Computed values

1. NbHf6C7 [R-3m], neutral C vacancy defect (site 1 of 4), 42-atom supercell: PBEsol+DMFT largest local d moment surviving at long times in the paramagnet 0.090 Bohr magnetons, instantaneous d-shell moment (maximum over sites) 1.659 Bohr magnetons
2. Zn4CdS2Te3(11-20) surface [R3m], 8.3 Å thick film: DFT-PBEsol IP 5.46 eV
3. Ge3Si [Cm]: GFN1-xTB (tight binding) computed HOMO-LUMO energy gap ΔE_HL 0.183 eV
4. ThAsS(100) surface [P4/nmm], 4.0 Å thick film: DFT-PBEsol electronic density of states near the Fermi level (within about 0.2 eV) 0.625 states/eV per atom